Calculated properties

With DFT-r2SCAN, we obtain for LaB2C (space group Pmma) a volume of 13.0 Å³/atom. With DFT-r2SCAN, we obtain for hexagonal Hf$_5$Zr$_4$N$_{10}$ (space group P6$_3$/mmc, hexagonal) a calculated band gap of 0.00 eV. With DFT-r2SCAN, we obtain for rhombohedral CaCdO$_2$ (space group R$\bar{3}$m, rhombohedral) a formation energy of -2.25 eV/atom. Calculations on V2MoO8 (space group Cmm2) with r2SCAN+rVV10 yield a net magnetic moment of 0.00 μB/atom. Calculations on monoclinic Li$_8$Zr$_7$N$_{12}$ (space group C2/m, monoclinic) with DFT-r2SCAN yield a shear modulus of 121 GPa and a Young's modulus of 289 GPa. Calculations on hexagonal LiNbO$_2$ (space group P6$_3$/mmc, hexagonal) with DFT-r2SCAN yield a density of 5.75 g/cm³ and a cohesive energy of 6.02 eV/atom. With DFT-r2SCAN, we obtain for a tetragonal SrFe$_2$As$_2$(001) slab (space group I4/mmm, tetragonal) an ionization energy of 1.31 eV. Calculations on Sc3AsSe2 (space group Immm) with DFT-r2SCAN yield an elongation of the equilibrium shape of 1, a flatness of the equilibrium shape of 1.01, a mean surface energy of the equilibrium shape of 0.61 J/m², a formation energy of a 5 nm particle of -1.671 eV per atom and a sphericity of the equilibrium shape of 0.82. Calculations on a hexagonal AcAl$_3$(10$\bar{1}$0) slab (space group P6$_3$/mmc, hexagonal) with DFT-r2SCAN yield a surface energy of 0.95 J/m2. With DFT-r2SCAN, we obtain for orthorhombic PdO$_2$ (space group Pnnm, orthorhombic) a density of 7.33 g/cm³, an energy above competing phases of -19 meV/atom and a cohesive energy of 3.71 eV/atom. When PdO2 (rutile, P42/mnm) is measured, the density is 7.44 g/cm³ (powder, pycnometric). With r2SCAN+D4, we obtain for Si5S2 (space group P-4m2) a volume of 21.0 Å³/atom. With DFT-r2SCAN, we obtain for rhombohedral Nb$_7$C$_6$ (space group R$\bar{3}$m, rhombohedral) a shear modulus of 166 GPa and a Young's modulus of 416 GPa.